Simulation summary

According to r2SCAN meta-GGA, SnGe (F-43m) has a volume of 28.7 Å³ per atom.